DFT results

Sn in place of one N atom in the top plane of the TiN(100) surface, Sn relaxes off the site by rev-vdW-DF2 → height of Sn above the clean surface's top atoms 1.66 Å, displacement of Sn from the lattice site 1.66 Å, distance from Sn to the nearest Ti 2.84 Å, distance from Sn to the nearest N 3.46 Å, Bader charge of Sn -0.84 e, largest displacement of a host atom 0.15 Å